Q: What does r2SCAN give for Be on Ga's site next to In on Ga's site in beta-Ga2O3 [C2/m] (charge -1, on the Ga site with 4 O at 1.84 to 1.87 Å and the Ga site with 6 O at 1.94 to 2.07 Å) (remark: such values missed their lab check)?
A: The ΔEB(O 1s) w.r.t. perfect bulk (initial-state approx., 1 atom, 1.0 Å from defect center) is -1.17 eV, the ΔEB(O 1s) w.r.t. perfect bulk (initial-state approx., 1 atom, 2.0 Å from defect center) is -0.83 eV, the initial-state O 1s core-level binding-energy shift relative to the perfect crystal, averaged over 2 atoms 2.5 Å from the defect center is -0.45 eV, the ΔEB(O 1s) w.r.t. perfect bulk (initial-state approx., 1 atom, 2.9 Å from defect center) is -0.99 eV, the ΔEB(O 1s) w.r.t. perfect bulk (initial-state approx., 1 atom, 3.0 Å from defect center) is -0.97 eV and the ΔEB(O 1s) w.r.t. perfect bulk (initial-state approx., 1 atom, 3.1 Å from defect center) is -0.34 eV.